Calculated properties

When Cu₃Te₂S in Cmcm, orthorhombic is calculated with r2SCAN, the daylight transmission at 10 nm thickness is 56 %. When YAsSe in P4/nmm, tetragonal is calculated with r2SCAN, the daylight transmission at 10 nm thickness is 58 %. We ran r2SCAN on CaCuSi in P6̄m2, hexagonal and found that its daylight transmission at 10 nm thickness is 31 %. When Ta₂CTeS in P3m1, trigonal is calculated with r2SCAN+rVV10, the daylight transmission at 10 nm thickness is 30 %. We ran r2SCAN on SrCuAs₂ in P4/nmm, tetragonal and found that its daylight transmission at 10 nm thickness is 59 %. When BaSrIr2N2 in P-4m2 is calculated with r2SCAN, the daylight transmission at 10 nm thickness is 50 %. We ran r2SCAN on LiSr₂Pd₄As₃ in P4̄m2, tetragonal and found that its daylight transmission at 10 nm thickness is 42 %. We ran r2SCAN on CaPd2Sn in R-3m and found that its daylight transmission at 10 nm thickness is 51 %. When Mg₂HfNb₃N₆ in C2/m, monoclinic is calculated with r2SCAN, the daylight transmission at 10 nm thickness is 50 %. When As3P in Cmcm is calculated with r2SCAN, the daylight transmission at 10 nm thickness is 17 %. When Fr5Pt3N3 in P-62m is calculated with r2SCAN+rVV10, the daylight transmission at 10 nm thickness is 69 %. When BaPdAs in P6₃/mmc, hexagonal is calculated with r2SCAN+rVV10, the daylight transmission at 10 nm thickness is 44 %.